Computed values

A neutral Al vacancy (site 2 of 4) in Sc2GaAl5N8 (Cm) (64-atom cell, from the pure elements) was studied in MACE-MPA-0 (machine-learned potential), where its energy of formation equals 6.62 eV.

orthorhombic Al8Mn4Ca (No. 71) was studied in r2SCAN (remark: not the ground state; doubtful), where its D(E) averaged from about 0.4 eV below to about 0.4 eV above EF equals 0.649 states/eV per atom.